CsRbPdBrCl5 [Imm2] by DFT-PBEsol => alloy formation enthalpy from the F4̄3m parent compounds CsRbPdCl₆ and CsRbPdBr₆ 1.987 meV atom⁻¹